| Formula | System | Functional | Remark | Result |
|---|---|---|---|---|
| methylated amorphous SiO2 (a model of SiOCH), with 2.8 Si-CH3 and 1.4 OH per nm² | reaction O-H* + Ru(C6H6)(chd) → O-Ru(C6H6)(chd·H)* (Ru(C6H6)(chd) = (benzene)(1,3-cyclohexadiene)ruthenium) at a full inhibitor layer of acetic acid (bound by AcOH + OH* → C2H3O2* + H2O; 0.7 per nm²), 1.45 nm² cell, gas at 10 Pa | transition-state theory on rev-vdW-DF2//r²SCAN+rVV10 | not checked against measurements; a spectator ligand has slipped on or left its metal; from a constrained structure, not a true saddle; one patch of a glass that a learned potential made; the product can fall back, so it assumes a further step that takes 1 s; the slab may have a lower form; with estimated vibrations | log10(r$_{net}$ / s⁻¹) per site at 150 °C, competing reactions neglected -25.9; log10(r$_{net}$ / s⁻¹) per site at 250 °C, competing reactions neglected -24.0; log10(r$_{net}$ / s⁻¹) per site at 350 °C, competing reactions neglected -22.6 |
| bare Cu(100) slab | reaction SiMe3(NMe2) → C5H14NSi* + H* (by C-H scission; SiMe3(NMe2) = (dimethylamino)trimethylsilane), 1.01 nm² surface unit cell, gas-phase pressure of 10 Pa | transition-state theory on r²SCAN+rVV10 | this method missed its lab check on sticking probabilities; assumes that the H is carried off | log10(r$_{net}$ / s⁻¹) per site at 150 °C, competing reactions neglected -1.1; log10(r$_{net}$ / s⁻¹) per site at 250 °C, competing reactions neglected -1.2; log10(r$_{net}$ / s⁻¹) per site at 350 °C, competing reactions neglected -1.2; log10(r$_{net}$ / s⁻¹) per site at 450 °C, competing reactions neglected -1.2 |
| the reaction TiCpNCl* → TiCpN* + Cl* on N/Ti-terminated TiN(100) | - | rev-vdW-DF2 | this method puts whole depositions too far uphill | Δ$_r$E for separately adsorbed species 0.93 eV |
| gaseous ReO2Cl2 | name: dichlorodioxorhenium | ωB97X-D3(BJ) | - | Re partial atomic charge (Hirshfeld) 0.72 e; Hirshfeld net atomic charge on each oxygen -0.26 e; Hirshfeld net atomic charge on each chlorine -0.10 e; Hirshfeld spin on Re 0.69; Hirshfeld ρ$_s$ per O atom 0.04; Hirshfeld ρ$_s$ per Cl atom 0.12 |
| gaseous In(NMe2)3 | name: tris(dimethylamido)indium | B2GP-PLYP-D3(BJ)//ωB97X-D3(BJ) | not checked against measurements | vertical ionization energy 7.48 eV; adiabatic ionization energy 6.99 eV; adiabatic electron affinity (EA_a) 0.82 eV; vertical photodetachment energy of the anion 1.43 eV |
| Pca2₁ ZrO$_2$ with 6.25% Ta on cation sites and 3.12% N on anion sites | zero external stress, one Zr$_{30}$Ta$_2$O$_{62}$N$_2$ SQS supercell, one domain, index 1 for the long axis and 3 for the polar axis, pointing along P relative to fluorite | PBEsol | not checked against measurements | stiffness coefficient C44 82 GPa; stiffness coefficient C55 84 GPa; stiffness coefficient C66 120 GPa |
| the reaction TiF4(g) + 8 SiHCl3(g) → TiSi2(s) + 4 SiCl4(g) + 2 SiF2(g) + 8 HCl(g) | - | rev-vdW-DF2 | this method missed its lab check, putting depositions too far uphill | ΔE$_{elec}$ of reaction 8.16 eV; ΔG$_{rxn}$ (200 °C, each gas at 1 bar) 5.03 eV; ΔG$_{rxn}$ (300 °C, each gas at 1 bar) 4.43 eV; ΔG$_{rxn}$ (400 °C, each gas at 1 bar) 3.82 eV |
| a-InGaZnO$_4$ (low density, 4.75 g/cc) | O atom (bonded to 1 In, 1 Ga and 1 Zn; 3.53 Å from the defect) at an O vacancy holding one H (charge +1; as H on metal; the missing O was bonded to 1 In, 1 Ga and 1 Zn; nearest metals In at 2.0 Å, Zn at 2.0 Å, Ga at 3.4 Å, In at 3.6 Å and Zn at 4.1 Å) | r2SCAN | not checked against measurements; a learned potential made the glass; without the cell's charged background, about 0.2 eV higher per unit of positive charge; with the core hole its sign may differ | ΔE$_B$(O 1s, initial state) with respect to the pristine-film O average -0.26 eV; initial-state ΔBE(O 1s) vs. the same atom without the defect 0.23 eV |
| CH$_2$NH adsorbed on the Mo (110) facet | - | detailed balance with unit sticking on r²SCAN+rVV10//rev-vdW-DF2 | the same calculation in rev-vdW-DF2 missed its lab check on binding energies | log10 of the thermal desorption rate constant k$_{des}$ in s⁻¹ at 200 °C -13.2; log10 of the thermal desorption rate constant k$_{des}$ in s⁻¹ at 300 °C -7.9; log10 of the thermal desorption rate constant k$_{des}$ in s⁻¹ at 400 °C -4.1 |
| the gas-phase reaction GaH2Cl → GaHCl + H | - | PBE0-D3(BJ) | not checked against measurements | reaction enthalpy for bond cleavage at 298 K 313.9 kJ/mol; entropy change of the reaction at 298 K and 1 bar 121 J/(mol K) |
| Si | nearest-neighbor Al$_{\mathrm{Si}}$–S$_{\mathrm{Si}}$ pair, charge 0, spin 1/2, about Cs symmetry, nucleus: Si with 1 S at 2.30 Å and 3 Si at 2.34 to 2.38 Å, 4.16 Å from the atom with the most spin, mean of 2 alike | r²SCAN on HSE06 geometries | - | net unpaired spin inside the atomic Voronoi polyhedron 0.044 electrons |
| gas-phase reaction (GaF$_3$)2 → 2 GaF$_3$ | - | ωB97M-V//ωB97X-D3(BJ) | not checked against measurements | ΔE$_{diss}$(0 K) 1.76 eV |
| Ta at the coincidence-site interface formed by joining Cu(111) to Ru(0001) | one solute atom per 0.72 nm², with Ru strained -2.7% and -2.7% to fit a 13:12 surface-cell match at 16.1° rotation | RPBE | not checked against measurements; an idealized interface, with no sites tried inside the Ru | min E$_{seg}$ vs. substitutional solute in bulk Cu (E$_{seg}$ < 0: segregation favored) -1.30 eV |
| amorphous hydrogenated silicon carbide (a-SiC:H) containing 42 at.% hydrogen (Si$_{40}$C$_{44}$H$_{60}$ model) | reaction Si-CH3 + H2 → Si-H + CH4 of one molecule with one Si-CH3 bond, at one 1.88 Å bond picked for a low transition state and for a low product, with the attacked Si bonded to 2 C and 2 Si, and the leaving C to 3 H and 1 Si at angles of 108°, 109° and 114° to the bond | r²SCAN on r²SCAN+rVV10 geometries | not checked against measurements; the glass is a bond-switching model | initial-state energy (molecule next to the bond) referenced to the free gas and the bare glass 0.62 eV |
| hydrogen interstitial (H_i) in a-In-Ga-Zn-O with In:Ga:Zn = 1:4:1 | electron chemical potential at the CBM, ½H$_2$ as the reservoir | HISS | a learned potential made the glass; not checked against measurements; some of its traps are shallow in r2SCAN, and may ionise in a larger cell | standard deviation of the formation energy over sites, charge state -1 0.35 eV |
| cleavage of free IrOBr$_3$⁺ into IrOBr$_2$ and Br with the charge retained on the Br fragment | - | ωB97M-V//ωB97X-D3(BJ) | not checked against measurements | reaction energy for dissociation at 0 K 3.62 eV |